Simulation summary

DFT (r2SCAN) predicts that Nb₂WMo₆ (space group C2/m, no. 12) has an interband ε2 (0.5 eV) of 36, an interband ε2 (0.75 eV) of 24, an interband ε2 (1 eV) of 32, an interband ε2 (1.25 eV) of 35, an interband ε2 (1.5 eV) of 34 and an interband ε2 (2 eV) of 28.

DFT (r2SCAN) predicts that Mg2Pt2Zn3 (space group C2/m) has a permittivity at 633 nm (ε1) of -16 and a permittivity at 633 nm (ε2) of 9.9.

r2SCAN + SOC gives Mn₂CrGe (space group Fm3̄m, no. 225) a spin magnetisation of 0.80 T.

DFT (r2SCAN) predicts that Ni4Pt5 (space group P1) has a resistivity times mean free path along worst axis of 14.1 ×10⁻¹⁶ Ω m² and a spin polarisation of current of 41 %.

DFT (r2SCAN) predicts that CaZn₂GaAl (space group Imm2, no. 44) has a states at the Fermi level per eV per atom of its element (Ca 3d) of 0.37, a states at the Fermi level per eV per atom of its element (Zn 3d) of 0.012, a states at the Fermi level per eV per atom of its element (Ga 4s) of 0.024, a states at the Fermi level per eV per atom of its element (Ga 4p) of 0.57 and a states at the Fermi level per eV per atom of its element (Al 3p) of 0.35.

DFT (r2SCAN) gives HfTi₅C₃ (space group C2/m, no. 12) an electrons per atom (filled shells, Hf 5d) of 3.1, a band centre from the Fermi level (filled shells, Hf 5d) of -2.30 eV, an electrons per atom (filled shells, Ti 3d) of 2.8, a band centre from the Fermi level (filled shells, Ti 3d) of -1.78 eV, an electrons per atom (filled shells, C 2p) of 3.4 and a band centre from the Fermi level (filled shells, C 2p) of -3.32 eV.

hybrid DFT (HSE06) gives Y₆CoS₄ (space group Cmcm, no. 63) a calculated band gap of 0.0 eV.

r2SCAN+U predicts that BaLa₂CoO₅ (space group Immm, no. 71) has a calculated band gap of 2.2 eV.

DFT (r2SCAN) gives CoNi5 (space group C2/m) a mean Bader basin volume (Co) of 10.3 Å³ and a mean Bader basin volume (Ni) of 10.6 Å³.

r2SCAN+U+rVV10 gives NH₄VO(PO₄)·H₂O (space group P2₁, no. 4) an elastic constant (C46) of 2.5 GPa.

DFT (r2SCAN) predicts that BaAu₂Al (space group Pnma, no. 62) has a resistivity times mean free path along worst axis of 39.6 ×10⁻¹⁶ Ω m².

r2SCAN+rVV10 shifted to the HSE06 gap predicts that Ba2ScInSe5 (space group Cmc21) has a calculated onset above band gap of 0.11 eV, an onset of direct absorption at 10 per μm of 3.11 eV, a direct absorption at 589 nm of 0.00 per μm and an efficiency of an ideal solar cell 0.5 μm thick by direct absorption of 15.8 %.

r2SCAN+U gives CaPuBr₆ (space group R3̄, no. 148) a magnetic moment of 0.5 μB/atom.

DFT (r2SCAN) predicts that Ag₇S₂ClF₂ (space group Imm2, no. 44) has a formation energy of -0.5 eV/atom.

DFT (r2SCAN) predicts that Ba₂MgAu₃Al₄ (space group P4̄m2, no. 115) has a width of hyperbolic range of 0.00 eV and a mean interband ε2 from 800 to 2500 nm of 31.

DFT (r2SCAN) predicts that Y₄RuPt (space group C2/c, no. 15) has an interband ε2 (0.5 eV) of 75, an interband ε2 (0.75 eV) of 41, an interband ε2 (1 eV) of 29, an interband ε2 (1.25 eV) of 23, an interband ε2 (1.5 eV) of 20 and an interband ε2 (2 eV) of 15.

DFT (r2SCAN) predicts that YNi₃Si₂ (space group P6/mmm, no. 191) has a magnetisation of 0.11 T and a spin polarisation at Fermi level of -3 %.

DFT (r2SCAN) predicts that V₁₃Fe₃ (space group Amm2, no. 38) has a resistivity times mean free path along worst axis of 11.6 ×10⁻¹⁶ Ω m² and a spin polarisation of current of 35 %.

r2SCAN+U gives Y₂NiTiO₆ (space group P2₁/c, no. 14) an energy above hull of 0.0 meV/atom and a density of 5.62 g/cm³.

DFT (r2SCAN) gives La2ScPd3Ge4 (space group P-4m2) a mean interband ε2 from 800 to 2500 nm of 27.

DFT (r2SCAN) gives Li₃Y₂PuS₆ (space group C2/m, no. 12) an effective density of valence states at 300 K of 9.9e+20 per cm³, a distance to the next valence band of its spin of 0.08 eV and a distance to the valence top of the other spin of 1.35 eV.

DFT (r2SCAN) predicts that Cu2Au3 (space group Immm) has a shear modulus of 29.5 GPa, a Young's modulus of 83.2 GPa, a Poisson ratio of 0.41, a density of 15.7 g/cm³, a hydrostatic bulk modulus of 153 GPa and a universal anisotropy index of 5.7.

r2SCAN+rVV10 gives Hg₂ZnBr₆ (space group C2/c, no. 15) a nearest neighbours (Zn–Br) of 2.38 Å and a nearest neighbours (Hg–Br) of 2.53 Å.

DFT (r2SCAN) predicts that LaPtGe (space group I4₁md, no. 109) has a resistivity times mean free path along worst axis of 28.9 ×10⁻¹⁶ Ω m².

DFT (r2SCAN) gives Ti2Cr3Co (space group R-3m) a mean spins with what they induce (Cr) of 0.88 μB and a mean spins with what they induce (Co) of 0.82 μB.

hybrid DFT (HSE06) predicts that KNF₅ (space group C2/m, no. 12) has a calculated least direct gap of 4.42 eV.

r2SCAN+rVV10 predicts that C₁₆H₁₃ClOS (space group Cc, no. 9) has a shear modulus of 4.6 GPa, a Young's modulus of 12.2 GPa, a Poisson ratio of 0.33, a density of 1.47 g/cm³, a hydrostatic bulk modulus of 11.7 GPa and a universal anisotropy index of 2.4.

DFT (r2SCAN) gives Ti₄Sb₂AsP (space group P3̄m1, no. 164) an electrons per atom (filled shells, Ti 3d) of 3.0, a band centre from the Fermi level (filled shells, Ti 3d) of -2.20 eV, an electrons per atom (filled shells, Sb 5s) of 1.6, a band centre from the Fermi level (filled shells, Sb 5s) of -9.75 eV, an electrons per atom (filled shells, Sb 5p) of 3.7 and a band centre from the Fermi level (filled shells, Sb 5p) of -3.06 eV.

DFT (r2SCAN) predicts that ScAlIrO₆ (space group P3̄1c, no. 163) has a hole mass (in the ab plane) of 12 m_e and a hole mass (along c) of 7.5 m_e.

r2SCAN+rVV10 gives Ba2MgAu3Bi4 (space group P-4m2) a calculated band gap of 0.0 eV.

DFT (r2SCAN) predicts that Pd₂PtCu₆ (space group C2/m, no. 12) (remark: metallic, and in good metals electrons carry most of the heat) has a bulk over shear modulus of 3.43, a longitudinal sound speed of 4.66 km/s, a transverse sound speed of 2.14 km/s, a mean sound speed of 2.41 km/s, a Debye temperature of 307 K and a minimum lattice thermal conductivity of 0.91 W/(m K).

DFT (r2SCAN) gives Li₂CdSn (space group Fm3̄m, no. 225) a formation energy of -0.3 eV/atom.